Simulation summary

With GAM, we obtain for the (0001) surface of Ti6Al2O (P-3m1) (18.5 Å film) an electron work function of 4.40 eV. Calculations on the (110) face of ZrAuZn2 intermetallic (Fm-3m) (slab thickness = 6.7 Å) with r2SCAN+SOC yield an electron work function of 4.25 eV. Calculations on a La5NS4(110) slab (I4/mmm) (slab thickness = 8.6 Å) with MS1 yield an electron work function of 1.91 eV. With HSE12s, we obtain for the (100) surface of Co2WSi2 (I4/mmm) (7.0 Å film) an electron work function of 5.05 eV. With DFT-LDA, we obtain for the (11-20) surface of SrAgIn2 (R-3m) (7.0 Å film) an electron work function of 3.83 eV. Calculations on the (001) face of Ag2In intermetallic (Cmcm) (slab thickness = 9.6 Å) with DFT (PBEsol) yield an electron work function of 4.42 eV. With HSE06 hybrid DFT, we obtain for the (110) face of Ca3RhSn3 intermetallic (C2/m) (slab thickness = 8.4 Å) an electron work function of 2.50 eV. Calculations on the (110) surface of Sc3TiIr4 (P4/mmm) (8.7 Å film) with r2SCAN+SOC yield an electron work function of 4.26 eV. Calculations on the (10-11) face of Co2ZnSn4 intermetallic (R-3m) (slab thickness = 10.8 Å) with HISS yield an electron work function of 4.69 eV. Calculations on the (110) face of La2InGa intermetallic (P4/mmm) (slab thickness = 5.4 Å) with HSE06 hybrid DFT (remark: doubtful) yield an electron work function of 2.89 eV. Calculations on a (001) film of YAl (about 11 Å thick) with HISS yield an electron work function of 3.48 eV. Calculations on the (100) face of nickel hafnium arsenide (NiHfAs2) (P4/nmm) (slab thickness = 5.7 Å) with DFT (PBEsol) yield an electron work function of 4.51 eV.